Crystal; Functional; Remark; Migration energy of the Ti interstitial or interstitialcy along [11-2-2] [eV]
Ti diffusion along the (11-23)[1-100] symmetric tilt grain boundary in hcp Ru; DFT-r2SCAN; "this method missed its lab check; may depend on the cell's width"; 0.94